harmonic transition-state theory on RPBE//rev-vdW-DF2 run on cleavage of hydrogen from surface-bound SiHF2, with SiF2 and H both staying adsorbed, on NiSi2(111) terminated by silicon finished: log₁₀ of the forward rate constant k_f (s⁻¹) at 200 °C = 2.7, log₁₀ of the forward rate constant k_f (s⁻¹) at 300 °C = 4.4, log₁₀ of the forward rate constant k_f (s⁻¹) at 400 °C = 5.5, log10 of the reverse rate constant in s⁻¹ at 300 °C, per site at unit coverages = 6.6
B2GP-PLYP-D3(BJ)//ωB97X-D3(BJ) run on gaseous BMeEt, name: ethyl(methyl)boron (remark: not checked against measurements) finished: vertical ionisation energy (VIE) = 7.17 eV, adiabatic electron affinity (EA_a) = 0.06 eV, vertical detachment energy of the anion = 0.28 eV
r2SCAN+rVV10 run on (010) 180° domain wall in orthorhombic Pca21 Hf0.929Y0.036Nb0.036O2, inverted tetragonal order, polar layers lined up across the wall, wall region of Pbca type, single disorder realization, 168 sites finished: unit-cell edge a of a single domain = 5.237 Å, lattice constant b (of a single domain) = 5.027 Å, single-domain lattice parameter c = 5.050 Å
PBEsol run on wurtzite GaN with 41.7% Gd on the cation sublattice, stress-free, single Ga28Gd20N48 special quasirandom structure, collective polarization reversal through the hexagonal-BN-like intermediate (remark: not checked against measurements) finished: activation barrier for ferroelectric switching = 186.3 meV per formula unit, energy of the switched state relative to the initial state, with the dopant sites unchanged = -8.5 meV per formula unit
HSE06 run on Y3Al5O12 garnet, Ta(i) (remark: a lower state may be missing; spin-orbit coupling matters here, and is left out; less sure for a partly filled d or f shell; an unsure finite-size correction; the host's gap may be too narrow; this method missed its lab check) finished: (4+/5+) level relative to the valence band maximum = 2.95 eV, (4+/5+) level's depth below the conduction band minimum = 3.34 eV
harmonic transition-state theory on RPBE//rev-vdW-DF2 run on surface step NH3* + O* → NH2* + OH* on the (0001) face of ruthenium finished: base-10 logarithm of the per-site forward rate constant in s⁻¹ at 200 °C and unit coverages = 1.2, base-10 logarithm of the per-site forward rate constant in s⁻¹ at 300 °C and unit coverages = 3.2, base-10 logarithm of the per-site forward rate constant in s⁻¹ at 400 °C and unit coverages = 4.6, log10 of the reverse rate constant in s⁻¹ at 300 °C, per site at unit coverages = 9.1
rev-vdW-DF2 run on Cu on N's site in free-standing monolayer h-BN (remark: such values missed their lab check) finished: (+/2+) level relative to the valence band maximum = -1.35 eV, defect level ε(+2/+1) with respect to the vacuum level = -7.32 eV, (0/+) level relative to the valence band maximum = 0.76 eV, defect level ε(+1/0) with respect to the vacuum level = -5.21 eV, (-/0) level relative to the valence band maximum = 4.17 eV, defect level ε(0/-1) with respect to the vacuum level = -1.80 eV
r2SCAN run on O at the coincidence interface of Rh(111) with Ti(0001), one solute atom per 1.00 nm², matched at 16:13 surface cells, rotated by 13.9°, Ti strained by 1.6% and 1.6% (remark: not checked against measurements; an idealized interface, with no sites tried inside the Ti; a lower structure may exist; the conductor would break within itself first) finished: free-surface segregation energy from an interstitial site in bulk Rh (negative if bound) (solute on the Ti fracture surface) = -7.13 eV